Simulation summary

A Zn atom (neighbours O at 1.85, 1.87 and 2.02 Å; nearest metal Zn at 2.80 Å; 2.31 Å from the defect) at an O vacancy (charge +2; the missing O was bonded to 1 Ga and 3 Zn; nearest metals Ga at 2.1 Å, Zn at 2.3 Å, Zn at 2.4 Å, Zn at 2.5 Å and Zn at 3.2 Å) in amorphous Ga-Zn oxide (Ga:Zn = 1:2) was studied in r²SCAN ΔSCF (remark: not checked against measurements; a learned potential made the glass; without the cell's charged background, about 0.2 eV higher per unit of positive charge), where its core-level Zn 2p binding-energy shift (relative to its element's mean in the defect-free film) equals 0.77 eV.

Within harmonic transition-state theory on RPBE//rev-vdW-DF2, the reaction AlH3(N(CH3)3)* → AlH2(N(CH3)3)* + H* on Al-terminated RuAl(100) precovered with 3.1 (Cp) per nm² (1.61 nm² cell) (remark: may be too fast, as any rise to the separated fragments isn't counted; the reactant is unbound in this method, so this means little) is found to have a log10 of the forward rate constant in s⁻¹ (200 °C) of 2.4, a log10 of the forward rate constant in s⁻¹ (300 °C) of 4.4 and a log10 of the forward rate constant in s⁻¹ (400 °C) of 5.8.

Within ωB97M-V//ωB97X-D3(BJ), the gas-phase dissociation LaH(OiPr)2 → LaH(OiPr) + OiPr (remark: not checked against measurements) is found to have a bond dissociation energy at 0 K of 4.92 eV.

C on Si's site in beta-Si3N4 [P63/m] (net spin 0 μB at charge -2 and 1 μB at charge -3) was studied in r²SCAN (remark: one charge is never the lowest (negative U); one vibration describes it poorly; such barriers missed their lab check, and real ones can be far lower), where its classical capture barrier from the configuration-coordinate curves (electron capture at charge -2) equals 0.92 eV.

Sb on In's site in InAlP2 [P-4m2] was studied in r²SCAN with HSE06 band edges, where its highest stable charge equals 2 e and its lowest stable charge equals -1 e.

The complex of off-centre F_Co with one O interstitial in cobalt [Fm-3m] (separated by 3.79 Å, 1 host atom adjacent to both, 4 Co around F, 6 Co around O, 108-site supercell) was studied in r²SCAN, where its change in the relaxation volume on pairing equals -0.7 Å³, its largest displacement of a host atom equals 0.17 Å, its Bader charge of F equals -0.75 e, its shortest F-Co distance equals 2.07 Å, its displacement of F off the lattice site equals 0.53 Å and its Bader charge of O equals -1.16 e.

Within optB86b-vdW on r²SCAN geometries, a titanium interstitial in diniobium nitride [P-31m] (remark: not checked against measurements) is found to have a solution energy (against bulk Ti) of 5.76 eV.

cation-deficient wurtzite AlN with 2.08% of cation sites vacant to compensate Hf on 6.25% of cation sites (film orientation (0001), +2% biaxial strain, single quasi-random Al44Hf3N48 supercell, lowest unconstrained path located for switching 48 formula units) was studied in r²SCAN+rVV10, where its volume per cation site (at the transition state) equals 22.09 Å³, its c/a ratio (at the transition state) equals 1.555 and its calculated band gap (at the transition state) equals 3.0 eV.